DFT results

| formula | space group | case | functional | remark | result | lab value |
|---|---|---|---|---|---|---|
| Mo1 Nb1 Ta1 W1 | Cmm2 | Zr_Ta, 1 out of 9 | HSE06 | doubtful | DOS within ~0.4 eV of EF 0.591 states/eV per atom | - |
| Sb6 Se1 Te8 | C2/m | ultrathin sheet, 2-layer | r²SCAN+rVV10 | - | valence band maximum below the vacuum level 4.89 eV | - |
| C1 N2 O3 Ti6 | C2/m | - | PBEsol | - | incompressibility 250 GPa | - |
| Al1 Ta2 | I4/mcm | - | r2SCAN | - | unit cell dimension a 6.334 Å; c 5.110 Å; density ρ 12.60 g cm⁻³; mean NN distance 2.658 Å; smallest interatomic separation 2.555 Å | Al1 Ta2 (P42/mnm): density = 12.774 g/cm³ (X-ray) |
| MgAl2Se4 | P-42m | Ga substituting for Al, 1 in 8 | r²SCAN+SOC | doubtful: it includes the strain energy of another functional's geometry | substitutional energy 0.81 eV | - |
| Sc2 Si1 Zn3 | Fmmm | v_Sc[0] (next to 2 Sc, 2 Si and 10 Zn), cell size N_atoms = 36 | r²SCAN+D3(BJ)-ATM | - | DOS within ~0.4 eV of EF 0.493 states/eV per atom | - |
| Al2 In4 N3 P3 | Cm | v_N[0] (2-fold site), cell size N_atoms = 36 | PBEsol | - | DOS within ~0.4 eV of EF 0.175 states/eV per atom | - |
| SO3 | P21/c | Nb substituting for S, 1 in 8 | PBEsol | - | total spin magnetic moment of the cell 1 μB; largest single-site spin moment (m_max) 0.773 μB | - |